Simulation summary

Formula	Case	Theory	Remark	Result
non-crystalline Si₃N₄ with areal densities of 4.3 fluorine atoms/nm² and 4.3 NH groups/nm²	etch step (*N)2SiF2 + ClF3(g) → (*N)SiF3 + *N(ClF2) (ClF3 breaking the Si-N back bond; once the site has reacted with 1 HF), Si site with initial bond lengths Si-F 1.58, 1.58 Å and Si-N 1.72, 1.74 Å, breaking the 1.72 Å bond, 1.16 nm² cell	RPBE//r²SCAN+rVV10	r2SCAN+rVV10 missed its lab check on barriers; a lower path may exist; its edge-sharing tetrahedra may be unusually reactive; one patch of a glass that a learned potential made; one site of one small amorphous model; the surface is metastable, as it has a lower form	activation barrier relative to the adsorbed reactants 0.73 eV; transition-state energy relative to the separated reactants 0.79 eV; E_a,rev 1.98 eV; overall activation energy (maximum energy increase from any state to any subsequent state) 0.79 eV
bare monoclinic ZrO2(-111)	surface Zr atom (bonded to 6 O, and to Cl of the adsorbate; 1.3 Å below the adsorbate-free surface's top heavy atom; one of 2 alike) beside reacted SiH3Cl (split into SiH3 (on O) and Cl (on Zr)), coverage 0.75 per nm²	HSE06 ΔSCF on r²SCAN+rVV10 geometries	its lab check passed, but had no case like this; its calibration, in a metal, may not carry over; other products may be lower; less sure for a transition metal in a compound	Zr 3d5/2 core-level binding energy (CLBE, from the surface's pre-adsorption vacuum level, aligned to one measured peak) 186.83 eV